## K$_2$AgTlF$_6$ (space group Fm$\bar{3}$m)
HSE06@PBE results
calculated band gap: 1.94 eV

## C (space group R$\bar{3}$m), started as R-3m (form 1)
optB88-vdW results
calculated band gap: 0.00 eV
experiment: C (diamond, Fd-3m): band gap 5.5 eV (298 K)

## InGa3O6 (space group R3), +3% biaxial strain in the (0001) plane, other dimensions held
DFT (LDA) results
calculated band gap: 1.77 eV
experiment: (In0.25Ga0.75)2O3 (alloy): band gap 4.55 eV (film)

## InAl$_2$P$_3$ (space group P3m1), +2% uniaxial strain along [1-100]
HSE06@PBE results
calculated band gap: 1.93 eV